| Formula | Symmetry | System | Method | δIS (Np, rel. to NpAl2) [mm/s] |
|---|---|---|---|---|
| FrAuNpSe3 | Cmcm, No. 63 | neptunium-237 Mössbauer spectra | r²SCAN+rVV10 | 5 |
| NaAgNpCl6 | P-31c, No. 163 | neptunium-237 Mössbauer spectra | r2SCAN | -4 |